Computed values

1. Cl diffusion along the coincidence interface of Cu(111) with Al-terminated wurtzite AlN(0001), coincidence-site match of 13:9 surface cells, θ = 13.9°, AlN strain -2.2%, -2.2%: PBEsol (remark: the same calculation in r2SCAN missed its lab check; an idealized interface) relative energy of substitutional Cl, referenced to the most stable Cl state there 0.00 eV, substitutional chlorine–copper vacancy pair energy relative to the most stable chlorine state there 0.61 eV, ΔE of the Cl interstitial or interstitialcy vs. the most stable Cl configuration there 1.66 eV
2. Cl diffusion along the Σ3 (110) twist grain boundary in bcc Mo: PBEsol (remark: the same calculation in r2SCAN missed its lab check) relative energy of substitutional Cl, referenced to the most stable Cl state there 0.00 eV, substitutional chlorine–molybdenum vacancy pair energy relative to the most stable chlorine state there 1.62 eV, ΔE of the Cl interstitial or interstitialcy vs. the most stable Cl configuration there 1.39 eV